Computed values

[r2SCAN+rVV10] non-polar orthorhombic (Pbcn) Hf0.5Zr0.5O2 with Sc on 6.25% of the cation sites and W on 3.12% of the cation sites, stress-free, one quasi-random Zr15Hf14Sc2WO64 cell: effective coordination number of W = 5.6, mean bond length of W = 1.911 Å, effective coordination number of O = 2.8, mean bond length of O = 2.076 Å
[r2SCAN+rVV10] tetragonal (P42/nmc) Hf0.5Zr0.5O2 with Sr on 3.12% of the cation sites and W on 3.12% of the cation sites, stress-free, one quasi-random Hf15Zr15SrWO64 cell: effective coordination number of W = 4.3, mean bond length of W = 1.839 Å, effective coordination number of O = 3.2, mean bond length of O = 2.128 Å